Computed values

tetragonal Co$_{2}$ReO$_{6}$ (#136) by DFT-r2SCAN => volume 9 Å³ per atom
trigonal HfMoO$_{4}$(TeO$_{3}$) (#147) by r2SCAN+D4 => volume 17 Å³ per atom